crystal & symmetry & system & method & Ga Bader charge [e] & atomic magnetic moment of gallium [μB] & relaxation volume [Å^3] & shortest Ga-Ni interatomic distance [Å] & shortest Ga-Al interatomic distance [Å] \\
\hline
Al₃Ni₂ & P-3m1 & Ga_Al defect, most favorable crystallographically distinct site & r²SCAN & -0.04 & 0 & -0.2 & 2.43 & 2.71 \\